DFT results

crystal & space group & case & experiment & functional & result \\
\hline
CsInSBr₂ & Pmc2₁, #26 & - & - & r²SCAN+rVV10 & D$_{calc}$ 4.25 g/cm³; formation energy ΔE$_{cp}$ relative to the most competing phases 60 meV atom⁻¹; cohesive energy 3.23 eV atom⁻¹ \\
TaRhGe & Pnma & - & - & r2SCAN & D$_{calc}$ 12.95 g/cm³; formation energy ΔE$_{cp}$ relative to the most competing phases 31 meV atom⁻¹; cohesive energy 6.32 eV atom⁻¹; electronic DOS g(E$_F$) 0.17 per eV per atom \\
TaH & P6$_3$mc & - & TaH (phase not stated): density = 15.1 g/cm³ (298 K) & r2SCAN & D$_{calc}$ 14.19 g/cm³; cohesive energy 5.19 eV atom⁻¹; electronic DOS g(E$_F$) 0.233 per eV per atom \\
LiOsB & P4/nmm & - & - & r²SCAN+rVV10 & D$_{calc}$ 8.88 g/cm³; formation energy ΔE$_{cp}$ relative to the most competing phases 98 meV atom⁻¹; cohesive energy 5.61 eV atom⁻¹; electronic DOS g(E$_F$) 0.39 per eV per atom \\
tetragonal KBH$_4$ & - & - & KBH4 (Fm-3m): density = 1.18 g/cm³ & r²SCAN+rVV10 & D$_{calc}$ 1.29 g/cm³; formation energy ΔE$_{cp}$ relative to the most competing phases -130 meV atom⁻¹; cohesive energy 3.22 eV atom⁻¹ \\
LiCaSb & Pnma & - & - & r2SCAN & D$_{calc}$ 3.80 g/cm³; formation energy ΔE$_{cp}$ relative to the most competing phases -85 meV atom⁻¹; cohesive energy 3.18 eV atom⁻¹ \\
LiBiSb & F-43m & - & - & LDA & D$_{calc}$ 7.68 g/cm³; electronic DOS g(E$_F$) 0.40 per eV per atom \\
Cd$_5$(BO$_3$)$_3$Br & Cm & - & - & LDA & D$_{calc}$ 6.17 g/cm³ \\
Mg$_2$PdHg & Fm-3m & - & - & r2SCAN & D$_{calc}$ 8.32 g/cm³; formation energy ΔE$_{cp}$ relative to the most competing phases 32 meV atom⁻¹; cohesive energy 2.46 eV atom⁻¹; electronic DOS g(E$_F$) 0.28 per eV per atom \\
Li4Cl & I41/amd & - & - & r2SCAN & D$_{calc}$ 1.03 g/cm³; formation energy ΔE$_{cp}$ relative to the most competing phases 173 meV atom⁻¹; cohesive energy 2.18 eV atom⁻¹; electronic DOS g(E$_F$) 0.20 per eV per atom \\
Mn3GeC & R-3m & - & - & PBE & D$_{calc}$ 7.40 g/cm³; formation energy ΔE$_{cp}$ relative to the most competing phases 61 meV atom⁻¹; cohesive energy 4.72 eV atom⁻¹; electronic DOS g(E$_F$) 0.63 per eV per atom \\
MgIn$_2$ & Pnma & - & - & r2SCAN & D$_{calc}$ 5.90 g/cm³; cohesive energy 2.25 eV atom⁻¹; electronic DOS g(E$_F$) 0.373 per eV per atom \\
PdBe$_4$Zn & F-43m & - & - & r2SCAN & D$_{calc}$ 5.93 g/cm³; formation energy ΔE$_{cp}$ relative to the most competing phases -12 meV atom⁻¹; cohesive energy 3.78 eV atom⁻¹; electronic DOS g(E$_F$) 0.15 per eV per atom \\
rutile ZnF$_2$ & P4$_2$/mnm & - & density = 4.95 g/cm³ (rutile, 296 K, X-ray density), cohesive energy = 3.63 eV per atom (heats of formation) & r²SCAN+rVV10 & D$_{calc}$ 5.02 g/cm³; formation energy ΔE$_{cp}$ relative to the most competing phases -2557 meV atom⁻¹; cohesive energy 3.77 eV atom⁻¹ \\
Sr$_2$CuSiH$_2$ & R3m & - & - & r2SCAN & D$_{calc}$ 3.80 g/cm³; formation energy ΔE$_{cp}$ relative to the most competing phases 64 meV atom⁻¹; electronic DOS g(E$_F$) 0.27 per eV per atom \\
BiSbCl$_2$ & C2/m & - & - & r²SCAN+D4 & D$_{calc}$ 5.33 g/cm³; formation energy ΔE$_{cp}$ relative to the most competing phases 39 meV atom⁻¹ \\
NaTa$_4$O$_6$ & P4/mmm & - & - & r²SCAN+rVV10 & D$_{calc}$ 10.18 g/cm³; formation energy ΔE$_{cp}$ relative to the most competing phases 69 meV atom⁻¹; cohesive energy 7.20 eV atom⁻¹; electronic DOS g(E$_F$) 0.18 per eV per atom \\
Hg(OH)F & R3m & - & - & r²SCAN+rVV10 & D$_{calc}$ 7.31 g/cm³; formation energy ΔE$_{cp}$ relative to the most competing phases 67 meV atom⁻¹; cohesive energy 2.80 eV atom⁻¹ \\
ThVB$_4$ & Cmmm & - & - & r2SCAN & D$_{calc}$ 8.19 g/cm³; cohesive energy 6.61 eV atom⁻¹; electronic DOS g(E$_F$) 0.09 per eV per atom \\
Ga$_2$O$_3$ & Cc & - & Ga2O3 (alpha, R-3c): density = 6.44 g/cm³ & PBEsol & D$_{calc}$ 6.01 g/cm³ \\
BaBiBS$_4$ & C2/m & - & - & r2SCAN & D$_{calc}$ 4.50 g/cm³; formation energy ΔE$_{cp}$ relative to the most competing phases -4 meV atom⁻¹; cohesive energy 4.30 eV atom⁻¹ \\
HfWB$_2$ & Amm2 & - & - & r2SCAN & D$_{calc}$ 14.01 g/cm³; cohesive energy 7.38 eV atom⁻¹; electronic DOS g(E$_F$) 0.148 per eV per atom \\
TlGaSn$_2$Se$_6$ & P1 & - & TlGaSn2Se6 (trigonal, R3): density = 5.6301 g/cm³ (X-ray density) & r²SCAN+rVV10 & D$_{calc}$ 5.60 g/cm³; formation energy ΔE$_{cp}$ relative to the most competing phases 26 meV atom⁻¹; cohesive energy 3.36 eV atom⁻¹ \\
NaScS$_2$ & R3m & - & - & r²SCAN+rVV10 & D$_{calc}$ 2.72 g/cm³; formation energy ΔE$_{cp}$ relative to the most competing phases 37 meV atom⁻¹; cohesive energy 4.87 eV atom⁻¹ \\
LiBaSnGe & Cmcm & - & - & r2SCAN & D$_{calc}$ 5.26 g/cm³; formation energy ΔE$_{cp}$ relative to the most competing phases 42 meV atom⁻¹; cohesive energy 3.28 eV atom⁻¹; electronic DOS g(E$_F$) 0.39 per eV per atom \\
cubic Laves phase CaPt$_2$ & - & - & - & r2SCAN & D$_{calc}$ 12.76 g/cm³; cohesive energy 5.51 eV atom⁻¹; electronic DOS g(E$_F$) 0.68 per eV per atom \\
SrZnAsF & P4/nmm & - & - & r²SCAN+rVV10 & D$_{calc}$ 5.44 g/cm³; formation energy ΔE$_{cp}$ relative to the most competing phases -25 meV atom⁻¹; cohesive energy 4.03 eV atom⁻¹ \\
RbAcMo$_2$O$_8$ & I-4 & - & - & r2SCAN & D$_{calc}$ 5.42 g/cm³; cohesive energy 5.83 eV atom⁻¹ \\
Li$_2$ScH$_4$ & R-3m & - & - & r2SCAN & D$_{calc}$ 1.61 g/cm³; formation energy ΔE$_{cp}$ relative to the most competing phases 81 meV atom⁻¹; electronic DOS g(E$_F$) 0.17 per eV per atom \\
Li$_2$NH & Pnma & - & Li2NH (anti-fluorite, Fm-3m): density = 1.48 g/cm³ & r2SCAN & D$_{calc}$ 1.44 g/cm³; formation energy ΔE$_{cp}$ relative to the most competing phases -21 meV atom⁻¹ \\
InZrS$_2$ & R-3m & - & - & r2SCAN & D$_{calc}$ 4.68 g/cm³; formation energy ΔE$_{cp}$ relative to the most competing phases 57 meV atom⁻¹; cohesive energy 4.79 eV atom⁻¹; electronic DOS g(E$_F$) 0.50 per eV per atom \\
LaNi$_2$P$_2$ & I4/mmm & without spin polarization & - & r2SCAN & D$_{calc}$ 6.60 g/cm³; cohesive energy 5.06 eV atom⁻¹; electronic DOS g(E$_F$) 0.609 per eV per atom \\